Simulation summary

| compound | space group | method | result |
|---|---|---|---|
| CsK₂Fe₃(P₂O₇)₂Cl | P1̄, #2 | r²SCAN+U | unsigned quadrupole coupling constant (QCC) of K 2.44 MHz; frequency of the uppermost K NQR line 1.37 MHz; principal EFG component Vzz at the Cl site 7.75 ×10²¹ V/m²; EFG asymmetry (Cl) 0.20; unsigned quadrupole coupling constant (QCC) of Cl 15.3 MHz; frequency of the uppermost Cl NQR line 7.70 MHz |
| Na₃CoGa₃O₈ | R3̄m, #166 | r²SCAN+U | unsigned quadrupole coupling constant (QCC) of Co 144 MHz; frequency of the uppermost Co NQR line 30.9 MHz; principal EFG component Vzz at the Ga site 3.55 ×10²¹ V/m²; EFG asymmetry (Ga) 0.08; unsigned quadrupole coupling constant (QCC) of Ga 14.7 MHz; frequency of the uppermost Ga NQR line 7.35 MHz |
| CaPdPt₂Si₂ | P3̄m1, #164 | r²SCAN | unsigned quadrupole coupling constant (QCC) of Pd 41.6 MHz; frequency of the uppermost Pd NQR line 12.5 MHz; principal EFG component Vzz at the Si site 4.20 ×10²¹ V/m²; EFG asymmetry (Si) 0.00 |
| CaPdZn₃ | Cmcm, #63 | r²SCAN | unsigned quadrupole coupling constant (QCC) of Pd 156 MHz; frequency of the uppermost Pd NQR line 45.3 MHz |